{"compound": "AcN", "space_group": "P63mc", "method": "TASK", "calculated energy difference ΔE_g between the smallest direct and fundamental band gaps in TASK [eV]": 0.68}
{"compound": "In4GeSe4", "space_group": "Pa-3", "method": "TASK", "calculated energy difference ΔE_g between the smallest direct and fundamental band gaps in TASK [eV]": 0.00}
{"compound": "InNbO4", "space_group": "P2/c", "method": "TASK", "calculated energy difference ΔE_g between the smallest direct and fundamental band gaps in TASK [eV]": 0.07}
{"compound": "YInTe3", "space_group": "Ama2", "method": "TASK", "calculated energy difference ΔE_g between the smallest direct and fundamental band gaps in TASK [eV]": 0.07}
{"compound": "SnS2", "space_group": "P42/nmc", "method": "TASK", "calculated energy difference ΔE_g between the smallest direct and fundamental band gaps in TASK [eV]": 0.04}
{"compound": "In2HfO5", "space_group": "Pnma", "method": "TASK", "calculated energy difference ΔE_g between the smallest direct and fundamental band gaps in TASK [eV]": 0.08}
{"compound": "Li2CaSiS4", "space_group": "I-42m", "method": "TASK", "calculated energy difference ΔE_g between the smallest direct and fundamental band gaps in TASK [eV]": 0.00}
{"compound": "Cd2TeS", "space_group": "P3m1", "method": "TASK", "calculated energy difference ΔE_g between the smallest direct and fundamental band gaps in TASK [eV]": 0.00}
{"compound": "MgCdZn2Se4", "space_group": "I-42m", "method": "TASK", "calculated energy difference ΔE_g between the smallest direct and fundamental band gaps in TASK [eV]": 0.00}
{"compound": "Cd3ZnSe4", "space_group": "P-43m", "method": "TASK", "calculated energy difference ΔE_g between the smallest direct and fundamental band gaps in TASK [eV]": 0.00}
{"compound": "Sr2CdAs2", "space_group": "Cmc21", "method": "TASK", "calculated energy difference ΔE_g between the smallest direct and fundamental band gaps in TASK [eV]": 0.00}
{"compound": "CdAlAsSe", "space_group": "R3m", "method": "TASK", "calculated energy difference ΔE_g between the smallest direct and fundamental band gaps in TASK [eV]": 0.00}
{"compound": "chalcopyrite CuGaTe2", "space_group": "I-42d", "method": "TASK", "calculated energy difference ΔE_g between the smallest direct and fundamental band gaps in TASK [eV]": 0.00}
{"compound": "Ag2HgGeTe4", "space_group": "I-4", "method": "TASK", "calculated energy difference ΔE_g between the smallest direct and fundamental band gaps in TASK [eV]": 0.00}
{"compound": "stannite Cu2MgSnS4", "method": "TASK", "calculated energy difference ΔE_g between the smallest direct and fundamental band gaps in TASK [eV]": 0.00}
{"compound": "Ba2ZrS4", "space_group": "P42/ncm", "method": "TASK", "calculated energy difference ΔE_g between the smallest direct and fundamental band gaps in TASK [eV]": 0.00}
{"compound": "Sr2In2S5", "space_group": "P-3m1", "method": "TASK", "calculated energy difference ΔE_g between the smallest direct and fundamental band gaps in TASK [eV]": 0.00}
{"compound": "Na2HgSiO4", "space_group": "I-42m", "method": "TASK", "calculated energy difference ΔE_g between the smallest direct and fundamental band gaps in TASK [eV]": 0.91}
{"compound": "MgZn2S3", "space_group": "Cmc21", "method": "TASK", "calculated energy difference ΔE_g between the smallest direct and fundamental band gaps in TASK [eV]": 0.00}
{"compound": "layered hexagonal MgMoN2", "method": "TASK", "calculated energy difference ΔE_g between the smallest direct and fundamental band gaps in TASK [eV]": 0.98}
{"compound": "MgAl2SiN4", "space_group": "Pmn21", "method": "TASK", "calculated energy difference ΔE_g between the smallest direct and fundamental band gaps in TASK [eV]": 0.16}
{"compound": "SrCaSn", "space_group": "Pnma", "method": "TASK", "calculated energy difference ΔE_g between the smallest direct and fundamental band gaps in TASK [eV]": 0.00}
{"compound": "cubic BAs", "space_group": "F-43m", "method": "TASK", "calculated energy difference ΔE_g between the smallest direct and fundamental band gaps in TASK [eV]": 1.90}
{"compound": "Cd2Zn2TeSe3", "space_group": "C2", "method": "TASK", "calculated energy difference ΔE_g between the smallest direct and fundamental band gaps in TASK [eV]": 0.00}